| crystal | system | functional | remark | result |
|---|---|---|---|---|
| glassy Zn-W-Mg-Ga-O (cation ratio Zn:W:Mg:Ga = 66:18:9:7) | - | r2SCAN+rVV10 | a learned potential made the glass | mean Born effective charge (BEC) on gallium atoms 2.99 e; mean Born effective charge (BEC) on magnesium atoms 2.17 e; mean Born effective charge (BEC) on oxygen atoms -1.95 e; mean Born effective charge (BEC) on tungsten atoms 5.06 e; mean Born effective charge (BEC) on zinc atoms 2.16 e |
| glassy Al-Mg-La-O (cation ratio Al:Mg:La = 70:24:6) | - | r2SCAN+rVV10 | a learned potential made the glass | harmonic heat capacity at 100 K 0.224 J g⁻¹ K⁻¹; harmonic heat capacity at 150 K 0.385 J g⁻¹ K⁻¹; harmonic heat capacity at 200 K 0.525 J g⁻¹ K⁻¹; harmonic heat capacity at 250 K 0.638 J g⁻¹ K⁻¹; harmonic heat capacity at 300 K 0.725 J g⁻¹ K⁻¹; harmonic heat capacity at 400 K 0.844 J g⁻¹ K⁻¹ |
| glassy Bi-Al-Zn-O (cation ratio Bi:Al:Zn = 63:24:13) | - | r2SCAN+rVV10 | a learned potential made the glass; this method failed its lab check; its conductivities tend to be low | AF thermal conductivity at 300 K 0.513 W/m-K; thermal diffusivity at 300 K 0.246 mm²/s |
| melt-quenched amorphous Si₅₄C₄₆ (mass density 2.253 g cm⁻³) | - | r2SCAN+rVV10 | a learned potential made the glass | harmonic heat capacity at 100 K 0.202 J g⁻¹ K⁻¹; harmonic heat capacity at 150 K 0.378 J g⁻¹ K⁻¹; harmonic heat capacity at 200 K 0.535 J g⁻¹ K⁻¹; harmonic heat capacity at 250 K 0.665 J g⁻¹ K⁻¹; harmonic heat capacity at 300 K 0.768 J g⁻¹ K⁻¹; harmonic heat capacity at 400 K 0.910 J g⁻¹ K⁻¹ |
| glassy Si2N2O | native O interstitial (O_i), site-averaged, electron reservoir at the VBM and atomic reservoir of O2 molecules | HSE06 | this method failed its lab check in oxides; a learned potential made the glass | formation energy in charge state 0 -0.55 eV; formation energy in charge state -1 1.41 eV; formation energy in charge state -2 3.03 eV |
| glassy germanium-antimony-tellurium-selenium (18 at.% Ge, 19 at.% Sb, 18 at.% Te and 45 at.% Se) | - | r2SCAN+rVV10 | a learned potential made the glass | mass density 4.97 g/cm3 |
| melt-quenched amorphous Mn3B | - | r²SCAN | a learned potential made the glass | harmonic heat capacity at 500 K 0.534 J g⁻¹ K⁻¹; harmonic heat capacity at 600 K 0.543 J g⁻¹ K⁻¹ |
| glassy Al2SiO5 | C interstitial (C_i), site-averaged | HSE06 | this method missed its lab check; a learned potential made the glass; HSE06 spreads holes too much in silica; often inside a band | vertical trap level above the valence band edge for q = 0 → -1 5.92 eV; vertical defect level below Ec, charge state 0 to -1 -0.18 eV; vertical trap level above the valence band edge for q = -1 → -2 6.72 eV; vertical defect level below Ec, charge state -1 to -2 -0.98 eV |